First-principles data

The (11-20) facet of rhombohedral Co3Ni (R-3m) (4.9 Å thick layer) was studied in r2SCAN+rVV10, where its electronic DOS in a window of about ±0.2 eV centered on the Fermi energy equals 0.861 states/eV per atom, its spin polarization near EF equals -63.01 % and its maximum local spin moment equals 2.067 Bohr magnetons. Within OFR2, a (11-20) film of SrCu (with a thickness of about 8 Å) is found to have an electronic DOS in a window of about ±0.2 eV centered on the Fermi energy of 0.524 states/eV per atom.